## monolayer WTeS stacked on monolayer MgPSe3
r2SCAN+rVV10 with HSE06 band edges results
electron barrier from the lower sheet into the upper: -0.814 eV